Computed values

crystal, symmetry, case, expt., theory, remark, result
PtNiGeSi, Pm, -, -, PET-OMat-S (machine-learned potential), -, bulk modulus 147 GPa
InGaAs2, Aem2, -1.5% uniaxial strain along [001], -, PBEsol, -, energy difference ΔE with respect to the unstrained lattice 0.956 meV atom⁻¹; stress along the uniaxial loading direction (positive for tension) -0.771 GPa
titanium rhenium sulfide TiReS4, -, "2D sheet, +0.75% in-plane biaxial strain", -, PBE, -, WF 5.84 eV
barium hafnium zirconium oxide Ba2HfZrO6, Fm-3m, +1% isotropic strain within the (001) plane, -, r2SCAN, -, harmonic mean of the directional hole effective masses 1.216 m_e
intermetallic CoCuAl4, P4/mmm, at p = 2.5 GPa, -, PBEsol, -, calculated energy band gap 0.00 eV
Hf4CN3, Pmmm, "+2.4% uniaxial strain along [001], other dimensions held", -, PBE, -, N(E) within ~0.2 eV of E_F 0.291 states/eV per atom; energy difference ΔE with respect to the unstrained lattice 9.496 meV atom⁻¹; stress along the uniaxial loading direction (positive for tension) 10.54 GPa
Mo3WSe8, Imm2, +2.4% biaxial strain in the (010) plane, -, PET-OMat-S+D3(BJ) (machine-learned potential), -, volume 20.5 Å³ per atom
lanthanum scandium titanium oxide La2ScTiO6, I4/m, -, -, PW91, doubtful: it includes the strain energy of another functional's geometry, E_f -3.43 eV per atom
LiBiF6, R-3, -, -, PET-MAD-S 1.6 (machine-learned potential), -, c44 22.88 GPa; ν_VRH 0.118; longitudinal wave velocity of the polycrystalline aggregate 3.071 km s⁻¹; v_t (polycrystal) 2.021 km s⁻¹; Debye temperature from elastic constants 279.0 K
hafnium tin oxide HfSnO4, R-3m, -, -, CHGNet 0.3.0 (machine-learned potential), -, volume 11.1 Å³ per atom
hafnium niobium tungsten silicide HfNbW2Si4, Pmm2, -, -, AM05, doubtful: it includes the strain energy of another functional's geometry, E_f -0.30 eV per atom
tin carbide SnC7, Pmm2, -, -, PBEsol, -, N(E) within ~0.2 eV of E_F 0.072 states/eV per atom
intermetallic WMoIrPt, Pmm2, -, -, PW91, -, N(E) within ~0.2 eV of E_F 0.519 states/eV per atom; mean magnitude of the group velocity on the Fermi surface 5.280 10⁵ m/s
strontium copper oxide SrCu2O2, I4_1/amd, "biaxially strained by +1.6% in the (001) plane, cell otherwise fixed", -, rigid-ion Morse (force field), doubtful: it relaxed to a cell whose proportions differ from the given one's by over 8%, energy difference ΔE with respect to the unstrained lattice 2.459 meV atom⁻¹; direction-averaged in-plane stress σ_ip (positive for tension) 1.723 GPa
Ga4N3P, P3m1, -, -, PBEsol, -, volume 13.3 Å³ per atom
GeSi2O6, C2, +3% isotropic strain within the (001) plane, -, HSE06@PBE, -, calculated lowest direct band-gap energy E_dir 6.790 eV
strontium zinc nitride Sr2ZnN2, I4/mmm, +2% isotropic strain within the (100) plane, -, PET-OMAD-S+D3(BJ) (machine-learned potential), -, energy difference ΔE with respect to the unstrained lattice 6.722 meV atom⁻¹; direction-averaged in-plane stress σ_ip (positive for tension) 3.006 GPa
chalcopyrite MgSiN2, I-42d, -, -, LAK, -, volume 10.6 Å³ per atom
Hf2V2GeSi, P4mm, -, -, r2SCAN, -, E_f -0.74 eV per atom
intermetallic MgAg2In, Fm-3m, "uniaxial strain ∥ [111]: -4.5%, transverse dimensions constant", -, PBE, "doubtful: the k-mesh, or the interpolation on it, may be too coarse", N(E) within ~0.2 eV of E_F 0.209 states/eV per atom; mean magnitude of the group velocity on the Fermi surface 13.70 10⁵ m/s
Sc2Nb2CN3, R-3m, -3% isotropic strain within the (0001) plane, -, PET-MAD-S 1.6 (machine-learned potential), -, volume 10.9 Å³ per atom
Sn3GeTe3Se, R3m, -1% biaxial strain in the (0001) plane, -, PBEsol, -, lattice strain perpendicular to the (0001) planes 1.277 %
intermetallic Fe2CoNi, P4/mmm, -, -, WC, -, net magnetization 1.69 Bohr magnetons per atom
lithium nickel aluminum oxide Li2NiAlO4, C2/m, -, -, PET-OMat-S (machine-learned potential), without LO-TO splitting, maximum zone-center phonon frequency (no LO-TO splitting) 590 1/cm
HfPtSe3Te, -, 2D sheet, -, r2SCAN, doubtful: the gap is so narrow that the bands may be crossed or inverted, calculated lowest direct band-gap energy E_dir 0.301 eV
platinum iridium germanide PtIrGe, F-43m, -, -, PET-OMat-S (machine-learned potential), -, volume 16.4 Å³ per atom
WSnS3Se, P3m1, +1% biaxial strain in the (0001) plane, -, PBE+D3(BJ), -, N(E) within ~0.2 eV of E_F 0.273 states/eV per atom; energy difference ΔE with respect to the unstrained lattice 2.548 meV atom⁻¹; direction-averaged in-plane stress σ_ip (positive for tension) 1.577 GPa
intermetallic TaPt3, Pmmn, -1% isotropic strain within the (001) plane, -, r2SCAN, -, maximum first-shell Pt–neighbour separation r_max 2.864 angstrom; lattice strain perpendicular to the (001) planes 0.948 %
rhombohedral BaTiO3, R3m, +1.5% isotropic strain within the (0001) plane, "unstrained BaTiO3 (tetragonal, P4mm): band gap = 3.3 eV", PBE, -, calculated energy band gap 2.46 eV
BaSi6N8, Imm2, -0.5% isotropic strain within the (100) plane, -, r2SCAN, -, electron band mass 1.14 m_e
GeSiO4, Cc, -1% biaxial strain in the (100) plane, -, PBEsol, doubtful, harmonic mean of the directional hole effective masses 6.003 m_e
gallium oxide Ga2O3, Ia-3, -, Ga2O3 (C2/m): band gap = 4.85 eV (300 K), AM05, -, calculated energy band gap 2.17 eV